Computed values

With DFT (r2SCAN), we obtain for ErVO4 [I41/amd] (remark: 4f moments left out) a total magnetic moment per atom of 0.00 μB/atom.

Calculations on chalcopyrite CuAlSe2 [I-42d] with r2SCAN+rVV10 yield a shear modulus of elasticity of 31 GPa and a Young's modulus of 82 GPa.

Calculations on Al₂Si₂O₇ [C2/c] with DFT (r2SCAN) yield a ΔEf of -3.15 eV per atom. In the lab, Al2Si2O7 (phase not stated) shows a formation enthalpy of -767.5 kcal/mol (298 K).

Calculations on CrB-type YGe [Cmcm] with DFT (r2SCAN) yield a total magnetic moment per atom of 0.00 μB/atom.

Calculations on Fe₅Cr(PO₄)₆ [C2/m] (double counting: following, bands: pbesol, kelvin: 600) with PBEsol+DMFT at 600 K, paramagnetic yield a paramagnetic DFT+DMFT gap of 2.13 eV, a DMFT long-time local moment along one axis in the paramagnetic state, maximum over sites of 4.76 Bohr magnetons and a highest DMFT-calculated instantaneous local moment along the quantization axis of 4.78 Bohr magnetons.

Calculations on SrSi₂B₂O₈ [Pnma] with DFT (r2SCAN) yield a ΔEf of -3.00 eV per atom.

With r2SCAN+rVV10, we obtain for the fluorite-type strontium chloride(111) surface a surface formation energy of 0.31 J/m^2.

With DFT (r2SCAN), we obtain for Mg₂Nb₂O₇ [P2₁/c] a total magnetic moment per atom of 0.00 μB/atom.